Task: estimate the r2SCAN+rVV10 result for the Mössbauer signal from 193Ir nuclei in IrBa2 [C2/m].
Answer: isomer shift against Ir metal (Ir) 2.46 mm/s

Q: What does DFT-r2SCAN give for Sr2Cu3AgAs4 [P-4m2]?
A: The colour CIELAB (L*) is 63, the colour CIELAB (a*) is -1, the colour CIELAB (b*) is -5 and the colour CIELAB (C*) is 5.

Q: What does DFT-r2SCAN give for CaRu2SiAs [I4mm]?
A: The interband ε2 (3 eV) is 9.6 and the interband ε2 (5 eV) is 8.1.

Task: estimate the r2SCAN+rVV10 result for HgCs2Br [Cmcm].
Answer: volume 48.1 Å³/atom

Task: estimate the r2SCAN+SOC result for C15H9BrCrO3 [P-1].
Answer: valence spin splitting 0.00 meV, valence spin splitting coefficient α 0.00 eV Å, conduction spin splitting 0.00 meV and conduction spin splitting coefficient α 0.00 eV Å

Q: What does DFT-r2SCAN give for HfSc2Li3S6 [C2/m]?
A: The permittivity at 633 nm (ε1) is 5.4 and the permittivity at 633 nm (ε2) is 0.18.

Task: estimate the DFT-r2SCAN result for In2Ca [P6_3/mmc].
Answer: field gradient Vzz (Ca) 0.01 ×10²¹ V/m², field gradient Vzz (In) 4.60 ×10²¹ V/m², field gradient's asymmetry (In) 0.00, quadrupole coupling size (In) 85.9 MHz and highest NQR line (In) 14.3 MHz

Q: What does DFT-HSE06 give for RuRbF5 [C2/c]?
A: The theoretical band gap is 2.52 eV.